Simulation summary

B in place of one Ni atom 1.4 Å below the Al-terminated NiAl(100) surface, B relaxes off the site by RPBE on rescaled rev-vdW-DF2 geometries (remark: the same calculation in rev-vdW-DF2 missed its lab check on pure metals; the clean slab may be magnetic) → reaction energy for substituting B for Ni, consuming BH3(g) and releasing 3/2 H2(g) and ferromagnetic Ni(s) 0.25 eV
sublimation Mn2(C4H14NSi2)4(s) → Mn2(C4H14NSi2)4(g) (C4H14NSi2 has SMILES C[SiH](C)[N-][SiH](C)C), molecular solid crystallizing in P-1, primitive cell containing 1 formula unit by rev-vdW-DF2 (remark: this method missed its lab check on differences between like compounds; probably too high, as the crystal has no thermal expansion or disorder; the crystal's bond lengths may be wrong, to judge by measurements; a very soft mode may overstate the entropy and pressure) → Δ_subS at 298 K and 1 bar 296 J/(mol K)
rutile SnO2, tin-site rhodium, net magnetization 2 μB (q = +1), 1 μB (q = 0) by HSE06 hybrid DFT → generalized coordinate change ΔQ, charge states +1/0 1.22 amu^½ Å, largest shift in atomic position between the relaxed +1 and 0 charge states 0.05 Å
amorphous multicomponent oxide with In, Ga and Zn cations in a mole ratio of 5:1:6, In atom (with a share of the trapped electrons; neighbours O at 2.11, 2.14, 2.23 and 2.51 Å; nearest metal Zn at 2.83 Å; 1.56 Å from the defect) at an O vacancy with one H 3.3 Å away (charge -1; as H on metal; the missing O was bonded to 2 In and 2 Zn; the metals nearest to the vacant site are In at 1.6 Å, Zn at 1.8 Å, Zn at 2.0 Å, Zn at 2.3 Å and Zn at 3.6 Å) by r2SCAN ΔSCF (remark: not checked against measurements; a learned potential made the glass; it may ionize in a larger cell; metals trap two of the electrons, and in HSE06 such forms are almost never as stable as charge +1; without the cell's charged background, about 0.2 eV higher per unit of positive charge) → ΔBE(In 3d) relative to the In mean in the defect-free film -0.33 eV
Ta diffusion along the Σ5 (210)[001] symmetric tilt grain boundary in fcc Ir by RPBE (remark: the same calculation in r2SCAN missed its lab check) → energy barrier for migration along [001] of the pair formed by Ta on an Ir site and an Ir vacancy 1.72 eV, energy barrier for migration along [1-20] of the pair formed by Ta on an Ir site and an Ir vacancy 1.76 eV, Em(Ta_i) along [001], interstitial or interstitialcy 1.82 eV, Em(Ta_i) along [1-20], interstitial or interstitialcy 2.22 eV
vacancy-compensated Ba-doped Pca2₁ Hf0.75Zr0.25O2, Ba on 6.25% of cation sites and vacancies on 3.12% of O sites, 0 GPa, Hf23Zr7Ba2O62 quasirandom supercell, single configuration by DFT-LDA (remark: not checked against measurements) → calculated band gap (counting any defect levels) 3.67 eV
diamond(100)-(2×1), with one H on each dimer atom, after replacing 1.0 H per nm² by F, removal of one surface atom as CF(g), lateral cell area of 1.01 nm² by rev-vdW-DF2//r2SCAN+rVV10 (remark: not checked against measurements; an upper bound) → minimum removal energy over the sites sampled, any ligands coming from the surface 9.10 eV
gas-phase protolysis NiCp2 + HBr → NiCpBr + CpH by PBE0-D3(BJ)//ωB97X-D3(BJ) (remark: the same calculation in ωB97M-V missed its lab check on transition metals' reaction enthalpies) → ΔHr(T = 298 K) -10.2 kJ mol⁻¹
amorphous multicomponent oxide with In, Ga and Zn cations in a mole ratio of 4:1:1, O atom (bonded to 2 In and 2 Zn; 3.95 Å from the defect) at an O vacancy holding one H (charge -1; as H on metal; the missing O was bonded to 3 In; nearest metals In at 1.4 Å, In at 2.2 Å, In at 2.6 Å, In at 3.6 Å and Ga at 3.8 Å) by LAK on r2SCAN geometries (remark: such values missed their lab check; a learned potential made the glass; metals trap two of the electrons, and in HSE06 such forms are almost never as stable as charge +1; includes a lasting rearrangement of the glass) → ¹⁷O QCC (C_Q) 3.60 MHz
α-cristobalite SiO2(101) with 4.9 single silanols per nm², reaction O-Si(OEt)3* + N2H4 → O-Si(OEt)2(NHNH2)* + EtOH (co-reactant's ligand exchange; following O-H* + Si(OEt)4 → O-Si(OEt)3* + EtOH; the grafted Si is bonded to one O of the surface), 1.63 nm² cell by transition-state theory on HSE06-D3(BJ)//r2SCAN+rVV10 (remark: r2SCAN+rVV10 missed its lab check on barriers; a higher saddle may lie on the way) → log10 of the reaction rate per free site (s⁻¹) from the gas phase at 1 Torr and 100 °C -6.9, log10 of the reaction rate per free site (s⁻¹) from the gas phase at 1 Torr and 200 °C -5.4, log10 of the reaction rate per free site (s⁻¹) from the gas phase at 1 Torr and 300 °C -4.3, log10 of the reaction rate per free site (s⁻¹) from the gas phase at 1 Torr and 400 °C -3.6, decadic logarithm of the unimolecular rate constant (s⁻¹) for reaction of the adsorbed complex at 100 °C -6.6, decadic logarithm of the unimolecular rate constant (s⁻¹) for reaction of the adsorbed complex at 200 °C -2.8
additional cobalt atom in the amorphous Hf2Si2O5N2 matrix, charge q = +2, average of all cells by HSE06 on r2SCAN geometries (remark: not checked against measurements; a learned potential made the glass) → migration energy barrier to a distance of 10 Å, referenced to the lowest site 2.39 eV
Ru(0001), with a full layer of H in fcc hollows, F atom (bonded to Si; one of 2 alike) of intact adsorbed SiF2, coverage 0.99 per nm² by RPBE ΔSCF on r2SCAN+rVV10 geometries (remark: its lab check passed, but had no case like this; a bond of the surface opens) → F 1s binding energy (referenced to the Fermi level, calibrated to one measured line) 685.48 eV
vacancy-compensated Sr-doped Pca2₁ Hf0.5Zr0.5O2, Sr on 3.12% of cation sites and vacancies on 1.56% of O sites, (111) film, in-plane biaxial strain 0%, a single quasi-random Zr16Hf15SrO63 configuration, best (lowest) unconstrained path found for reversing P in 32 f.u. by HSE06 on r2SCAN+rVV10 geometries → calculated band gap (at the transition state) 5.68 eV
diamond cubic Si, defect pair of a substitutional tellurium impurity and a substitutional platinum impurity, net magnetization 1 μB (q = +1), 0 μB (q = 0) by HISS + one-dimensional multiphonon theory with HSE06 coupling (remark: the spin is unsure; from an extrapolated curve; other routes probably dominate; such values missed their lab check badly, and real capture can be far faster) → direct multiphonon hole capture cross-section at 300 K, charge state 0 7.2e-21 cm²
PtAl2 (space group Fm-3m), fluorite-type structure, at 8 GPa hydrostatic pressure, shear on (001) along [110] with other stresses relaxed, stress and strain relative to the pressurized state by r2SCAN meta-GGA → shear stress (true) at 1.4% applied shear strain 0.72 GPa, shear stress (true) at 3.5% applied shear strain 1.70 GPa, shear stress (true) at 7% applied shear strain 3.48 GPa
B on Zr's site in amorphous ZrB2, mean over sites by r2SCAN meta-GGA (remark: a learned potential made the glass) → Bader effective charge of B, positive for electron loss -0.48 e, atoms-in-molecules (AIM) volume of B 11.0 Å³, magnetic moment of the boron atom, m(B) 0 μ_B, shortest interatomic distance from B 1.70 Å